Simulation summary

r2SCAN+rVV10 predicts that a free-standing HfO2 slab (parent phase: tetragonal P42/nmc, orientation: (101), cation layers: 5) (indices based on a 3.6 × 3.6 × 5.2 Å unit cell, -3% in-plane biaxial strain, no adsorbates) (remark: not checked against measurements) has a mean bond length of O bound to 3 cations (at the surface) of 2.18 Å, a mean Bader charge of O bound to 3 cations (at the surface) of -1.34 e, a mean bond length of O bound to 4 cations (at the surface) of 2.17 Å and a mean Bader charge of O bound to 4 cations (at the surface) of -1.34 e.
r2SCAN+rVV10 predicts that a polar o-phase (Pca21) ZrO2 (011) film with 6 layers of metal ions and vacuum on both sides (polar c axis, 38 Å² surface cell with 3 H2O adsorbed per face and 1 H⁺ moved from the P+ face to the P− face) (remark: not checked against measurements) has a mean bond length of O bound to 3 cations (at the polarization's positive face) of 2.12 Å, a mean Bader charge of O bound to 3 cations (at the polarization's positive face) of -1.31 e, a mean bond length of OH bound to 1 cation (at the polarization's positive face) of 2.08 Å, a mean Bader charge of OH bound to 1 cation (at the polarization's positive face) of -0.69 e, a mean bond length of OH bound to 2 cations (at the polarization's positive face) of 2.18 Å and a mean Bader charge of OH bound to 2 cations (at the polarization's positive face) of -0.71 e.
r2SCAN+rVV10 predicts that a polar o-phase (Pca21) Hf0.5Zr0.5O2 (111) film with 8 layers of metal ions and vacuum on both sides (c as the polar axis, Hf layers alternating with Zr layers, 45 Å² surface cell with 4 H2O added to each side and 1 H⁺ removed from the positive side and placed on the negative side) (remark: not checked against measurements) has a mean bond length of O bound to 3 cations (at the polarization's negative face) of 2.12 Å, a mean Bader charge of O bound to 3 cations (at the polarization's negative face) of -1.32 e, a mean bond length of O bound to 4 cations (at the polarization's negative face) of 2.17 Å, a mean Bader charge of O bound to 4 cations (at the polarization's negative face) of -1.34 e, a mean bond length of OH bound to 1 cation (at the polarization's negative face) of 2.19 Å and a mean Bader charge of OH bound to 1 cation (at the polarization's negative face) of -0.69 e.